Computed values

1. In7P5As2 [R3m], +1% biaxial strain in the (0001) plane: GFN1-xTB (tight binding) energy relative to the unstrained structure 1.783 meV/atom, average in-plane stress (σ_xx + σ_yy)/2 (tensile > 0) 1.052 GPa
2. ZnCdSSe [Pmc2₁], +1.2% [010] uniaxial strain: Stillinger-Weber (force field) energy relative to the unstrained structure 0.992 meV/atom, uniaxial stress (tension positive) 1.130 GPa
3. Pb2ZrTiO6 [I4mm], -1% biaxial strain in the (100) plane: PET-OMAD-S (machine-learned potential) energy relative to the unstrained structure 1.676 meV/atom, average in-plane stress (σ_xx + σ_yy)/2 (tensile > 0) -2.080 GPa
4. Ru₂NbZrSi₂ [Pm], biaxially strained by -1% in the (010) plane: PET-OMat-S (machine-learned potential) energy relative to the unstrained structure 2.840 meV/atom, average in-plane stress (σ_xx + σ_yy)/2 (tensile > 0) -2.922 GPa
5. ordered Sn₀.₂₅Ge₀.₅₆₂₅Si₀.₁₈₇₅ [P3m1], -1.5% [0001] uniaxial strain: PET-OMAD-S (machine-learned potential) energy relative to the unstrained structure 1.695 meV/atom, uniaxial stress (tension positive) -1.472 GPa
6. GeBi₂Sb₂Te₇ [P3̄m1], +3% [112̄0] uniaxial strain: DFT-LDA energy relative to the unstrained structure 5.145 meV/atom, uniaxial stress (tension positive) 1.753 GPa
7. CdMgBr2I2 [Pmm2], +2.4% shear strain between [010] and [001]: PET-OMat-S+D3(BJ) (machine-learned potential) energy relative to the unstrained structure 0.470 meV/atom, shear stress 0.170 GPa
8. AlGaIn₂As₃P [Cm], biaxially strained by +2.4% in the (001) plane: DFT (PBEsol) energy relative to the unstrained structure 9.586 meV/atom, average in-plane stress (σ_xx + σ_yy)/2 (tensile > 0) 2.537 GPa
9. Sn4GeSTe4 [R3m], +3% biaxial strain in the (11-20) plane: DFT (PBE) energy relative to the unstrained structure 8.809 meV/atom, average in-plane stress (σ_xx + σ_yy)/2 (tensile > 0) 1.482 GPa
10. LiNO₃ [R3̄c], +0.5% [112̄0] uniaxial strain: PET-MAD-S 1.6 (machine-learned potential) energy relative to the unstrained structure 0.081 meV/atom, uniaxial stress (tension positive) 0.502 GPa
11. ordered Ge₀.₇₅Si₀.₂₅ [P3m1], -0.5% [0001] uniaxial strain: GFN1-xTB (tight binding) energy relative to the unstrained structure 0.230 meV/atom, uniaxial stress (tension positive) -0.615 GPa
12. PbSnO2, sheet, +1.5% uniaxial strain along a shortest lattice vector, other dimensions held: revPBE energy relative to the unstrained structure 0.459 meV/atom, uniaxial stress (tension positive) 0.420 N/m
13. Ga₂In₂SbP₃ [Cmm2], applied [100]–[010] shear of +3.6%: PBE+D3 energy relative to the unstrained structure 2.336 meV/atom, shear stress 0.808 GPa
14. Al₂InBP₄ [P3m1], +1.5% strain along [0001], no Poisson relaxation: r2SCAN meta-GGA energy relative to the unstrained structure 2.989 meV/atom, uniaxial stress (tension positive) 3.305 GPa
15. PtSn₃Se₈ [P3̄m1], biaxially strained by -1.6% in the (0001) plane: r2SCAN+rVV10 energy relative to the unstrained structure 5.949 meV/atom, average in-plane stress (σ_xx + σ_yy)/2 (tensile > 0) -2.402 GPa
16. In₂ZnS₄ [Fd3̄m], +0.8% [111] uniaxial strain: PET-OMAD-S (machine-learned potential) energy relative to the unstrained structure 0.448 meV/atom, uniaxial stress (tension positive) 0.878 GPa
17. stannite Cu2CdSnSe4 [I-42m], +1% biaxial strain in the (001) plane: r2SCAN meta-GGA energy relative to the unstrained structure 0.853 meV/atom, average in-plane stress (σ_xx + σ_yy)/2 (tensile > 0) 0.610 GPa
18. rutile-type SiO₂, applied [001]–[100] shear of +3.6%: BKS (force field) energy relative to the unstrained structure 8.491 meV/atom, shear stress 9.885 GPa
19. cubic perovskite MgKF₃, biaxially strained by +0.5% in the (110) plane: RPBE energy relative to the unstrained structure 0.168 meV/atom, average in-plane stress (σ_xx + σ_yy)/2 (tensile > 0) 0.614 GPa
20. ordered ZnS₀.₅Se₀.₅ [P3m1], +3% [112̄0] uniaxial strain: MACE-MPA-0 (machine-learned potential) energy relative to the unstrained structure 4.465 meV/atom, uniaxial stress (tension positive) 2.146 GPa
21. TlSe-type In₀.₅Ga₀.₅Se [I4/mcm], biaxially strained by +1.5% in the (110) plane: r2SCAN meta-GGA energy relative to the unstrained structure 2.228 meV/atom, average in-plane stress (σ_xx + σ_yy)/2 (tensile > 0) 0.957 GPa
22. Sn₂InCu₃Ag₂ [Pm], ε_biax = +2% in the (100) plane, all other strains zero: PET-OMAD-S (machine-learned potential) energy relative to the unstrained structure 7.229 meV/atom, average in-plane stress (σ_xx + σ_yy)/2 (tensile > 0) 3.119 GPa
23. LiNbO3-type MgSiO₃, -1.5% [0001] uniaxial strain: DFT (PBEsol) energy relative to the unstrained structure 1.782 meV/atom, uniaxial stress (tension positive) -4.573 GPa
24. GaSbSe2Te, sheet, +3% biaxial strain in its plane: DFT-LDA energy relative to the unstrained structure 14.04 meV/atom, average in-plane stress σ_2D (+ tensile, − compressive) 2.655 N/m